Computed values

According to DFT-r2SCAN, ZrVO4 (P2/c) has a ΣI_IR/V (all modes) of 138.14 km/mol per Å³.